1. CuVF6 [P-1]: r2SCAN+U site magnetic moment (max.) 0.78 Bohr magnetons, saturation magnetic polarisation J_s 0.00 T, ferromagnetic stabilization energy relative to the lowest competing magnetic order -26 meV per magnetic atom
2. Cr3TeBr7 [P3m1]: r2SCAN+rVV10 site magnetic moment (max.) 2.96 Bohr magnetons, saturation magnetic polarisation J_s 0.36 T, ferromagnetic stabilization energy relative to the lowest competing magnetic order 1 meV per magnetic atom
3. KLiNi2O4 [P21/c]: r2SCAN+U site magnetic moment (max.) 1.01 Bohr magnetons, saturation magnetic polarisation J_s 0.00 T, ferromagnetic stabilization energy relative to the lowest competing magnetic order -2 meV per magnetic atom
4. Cr2OsSi [F-43m]: r2SCAN site magnetic moment (max.) 2.41 Bohr magnetons, saturation magnetic polarisation J_s 0.00 T, spin polarization ratio at the Fermi energy (absolute value) 98 %, ferromagnetic stabilization energy relative to the lowest competing magnetic order -221 meV per magnetic atom
5. Be2MnPt [Fm-3m]: r2SCAN site magnetic moment (max.) 3.49 Bohr magnetons, saturation magnetic polarisation J_s 0.92 T, spin polarization ratio at the Fermi energy (absolute value) 38 %, ferromagnetic stabilization energy relative to the lowest competing magnetic order 172.4 meV per magnetic atom
6. MnO5S [C2/c]: PBE site magnetic moment (max.) 1.97 Bohr magnetons, saturation magnetic polarisation J_s 0.00 T, ferromagnetic stabilization energy relative to the lowest competing magnetic order -99 meV per magnetic atom
7. Sc4O [Pm-3m]: PBE site magnetic moment (max.) 0.32 Bohr magnetons, saturation magnetic polarisation J_s 0.20 T, spin polarization ratio at the Fermi energy (absolute value) 6 %, ferromagnetic stabilization energy relative to the lowest competing magnetic order 1 meV per magnetic atom
8. Li3NiCr2O6 [P-1]: r2SCAN+U site magnetic moment (max.) 2.33 Bohr magnetons, saturation magnetic polarisation J_s 0.00 T, ferromagnetic stabilization energy relative to the lowest competing magnetic order -7 meV per magnetic atom